Computed values

| crystal | case | functional | isotropic ¹⁷O hyperfine coupling a [MHz] | axial ¹⁷O hyperfine coupling b (A∥ = a + 2b) [MHz] | quadrupole coupling eQVzz/h of ¹⁷O [MHz] | field-gradient asymmetry η | net spin on the atom (in its Voronoi cell) [electrons] | net s spin on the atom (in its PAW sphere) [electrons] |
|---|---|---|---|---|---|---|---|---|
| rutile TiO2 | nearest-neighbor Al_Ti–V_O pair, charge +2, spin 1/2, about C1 symmetry, nucleus: O with 2 Ti at 1.89 to 2.07 Å and 1 Al at 1.90 Å, 2.57 Å from the atom with the most spin | HSE06 hybrid DFT | -8.62 | -6.83 | -2.17 | 0.83 | 0.038 | 0.001 |